Computed values

Mg2AsI in P3m1 by r²SCAN+rVV10 -> pressure derivative of the average refractive index (dn/dP) 0.24 10⁻³ per GPa, largest stress-optical coefficient 17.98 per TPa, maximum acousto-optic figure of merit M2 for longitudinal waves 3.40 10⁻¹⁵ s³/kg
Na3Nb3O6(BO3)2 in P-62m by DFT-r2SCAN -> net magnetic moment μ 0.0 μ_B/atom
LiHf2N3 in Cmcm by r²SCAN, averaged at 300 K -> ⟨mh*⟩ 0.383 m0
Cr3O5 in C2/c by r²SCAN+U -> formation energy per atom -2.3 eV per atom